Computed values

Formula  System  Method  Remark  Result
amorphous SiO2 with 4.1 Si-CH3 per nm²  Cl atom (in Cl3Hf; bonded to Hf; one of 3 alike) of reacted HfCl4 (split into Cl3Hf (on O) and Cl (on Si)), coverage 0.69 per nm²  r²SCAN ΔSCF on r²SCAN+rVV10 geometries  not checked against measurements; one small patch, and a learned potential made the glass; other products may be lower  Cl 2p3/2 binding energy minus that of Cl bonded to Hf in gaseous HfCl₄ -1.41 eV; initial-state term of ΔE_B(Cl 2p3/2) relative to Cl attached to Hf in HfCl₄ gas -0.76 eV; final-state relaxation contribution to the Cl 2p3/2 chemical shift from chlorine bonded to hafnium in the free HfCl₄ molecule -0.65 eV
clean (1̄11) face of HfO₂ in the monoclinic phase  Cl atom (in Cl3Hf; bonded to Hf) of the adsorbed product of the step HfCl4 → HfCl3* + Cl*, coverage 0.76 per nm²  HSE06 ΔSCF on r²SCAN+rVV10 geometries  not checked against measurements; the product may have lower forms  Cl 2p3/2 binding energy minus that of Cl bonded to Hf in gaseous HfCl₄ -1.76 eV